Task: estimate the DFT (PBEsol) result for Pt2Co2SiGe [P4mm].
Answer: bulk modulus 228 GPa

Q: What does HSE06 hybrid DFT give for monoclinic W₄Mo₂C₃ [Cm, No. 8]?
A: The calculated band gap is 0.00 eV.